Q: What does r²SCAN give for a two-dimensional structure of Bi₂Se₂Te (remark: without LO-TO splitting)?
A: The maximum zone-center phonon frequency (no LO-TO splitting) is 172 cm-1.